DFT results

(010)-oriented Au3Pd4 surface (Immm, orthorhombic), slab thickness = 3.9 Å by HSE -> calculated VBM–CBM gap 0.00 eV
Sr2Pd6Sn (C2/m) by r²SCAN -> density of states within about 0.4 eV of the Fermi energy 0.327 states/eV per atom, arithmetic mean of the Voigt and Reuss shear moduli 31.86 GPa, polycrystalline Young's modulus (Hill) 86.13 GPa, Poisson's ratio from the Hill-averaged bulk and shear moduli 0.352, polycrystalline longitudinal sound velocity 4.037 km/s, isotropic aggregate V_S 1.932 km/s